Simulation summary

Within r2SCAN molecular dynamics, the recoil ejection of H from the surface of Si(100)-(2×1), with one H on each dimer atom, then modified (added HCl: 1.7 per nm²) (kick along the outward normal to the H atom, which has 1 H-Si bond to the surface and lies 0.56 Å below the highest atom, 1.18 nm² cell at 0 K, one trajectory after a recoil of 3.701 eV) is found to have a magnetic moment from the spin density inside the H's atomic spheres at a simulation time of 2.14 fs of 0.00 μB, a magnetic moment from the spin density inside the H's atomic spheres at a simulation time of 4.95 fs of 0.00 μB, a magnetic moment from the spin density inside the H's atomic spheres at a simulation time of 9.2 fs of 0.32 μB and a magnetic moment from the spin density inside the H's atomic spheres at a simulation time of 15.3 fs of 0.36 μB.